Calculated properties

Compound; Method; Result
Pm-3m RbAu(110) on Pbam Pb3O4(100); r2SCAN+rVV10 with HSE06 band edges; "valence band lineup (RbAu measured from Pb3O4) 1.92 eV; conduction band lineup (RbAu measured from Pb3O4) 0.354 eV"
KMgH3(110) [Pm-3m]/CaTiO3(001) [Pnma] heterojunction; r2SCAN+rVV10 with HSE06 band edges; "valence band lineup (KMgH3 measured from CaTiO3) 1.21 eV; conduction band lineup (KMgH3 measured from CaTiO3) 0.901 eV"
Mg3P2O8(011) [P21/c]/WSe2(0001) [P63/mmc] heterojunction; r2SCAN+rVV10 with HSE06 band edges; "valence band lineup (Mg3P2O8 measured from WSe2) -3.86 eV; conduction band lineup (Mg3P2O8 measured from WSe2) 1.97 eV"
GeS(100) [Pnma]/SnO2(101) [P42/mnm] heterojunction, fit 2; r2SCAN+rVV10 with HSE06 band edges; "valence band lineup (GeS measured from SnO2) 2.54 eV; conduction band lineup (GeS measured from SnO2) 1.37 eV"